HfO2 (amorphous, 6.7 surface OH per nm²), surface Hf atom (bonded to 6 O, and to F of the adsorbate; 3.3 Å below the adsorbate-free surface's top heavy atom) beside intact adsorbed CHF3, θ = 0.84 nm⁻²
functional: PBEsol ΔSCF on r2SCAN+rVV10 geometries
remark: its lab check passed, but had no case like this; one small patch, and a learned potential made the glass; less sure for a transition metal in a compound
ΔBE(Hf 4f7/2) vs. the substrate peak: 0.29 eV